Calculated properties

| Formula | Symmetry | Theory | Bulk modulus B_0 [GPa] |
|---|---|---|---|
| ordered Cd0.6Zn0.4Se0.2Te0.8 | I-4m2 | PET-OMat-S+D3(BJ) (machine-learned potential) | 45 |
| CdMg3S3Se | Pmm2 | WC | 57 |
| nickel palladium copper phosphide NiPd2Cu3P6 | R-3 | DFT (PBEsol) | 140 |
| Zr6AgIn intermetallic | Pm-3 | HSE12 | 96 |
| lanthanum indium aluminum germanide LaInAlGe2 | P3m1 | PET-OMat-S (machine-learned potential) | 55 |
| ordered CoGeS0.5Te1.5 | R3m | SevenNet-0 (machine-learned potential) | 38 |
| InGa5NPSb4 | Pmm2 | DFT (PBEsol) | 63 |
| titanium platinum germanide TiPtGe | P-6m2 | DFT (PBEsol) | 186 |
| TaTiZn4 intermetallic | Pmmm | SevenNet-l3i5 (machine-learned potential) | 138 |
| YPt5Te | P4/mmm | PET-OMat-S (machine-learned potential) | 148 |
| Rb2TeCl4I2 | I4/m | DFT (PBEsol) | 9 |
| ZrAu4Zn3 intermetallic | P4/mmm | PET-OMAD-S (machine-learned potential) | 130 |
| BaCu2 intermetallic | Fd-3m | DFT-LDA | 61 |
| ordered Zr0.5Hf0.5Ga3 | P4/mmm | DFT (PBEsol) | 106 |
| ordered MgInI1.5Br0.5Cl | Fmmm | MACE-MPA-0 (machine-learned potential) | 26 |
| potassium barium vanadium oxide KBaV2O6 | Fm-3m | PET-OMat-S (machine-learned potential) | 159 |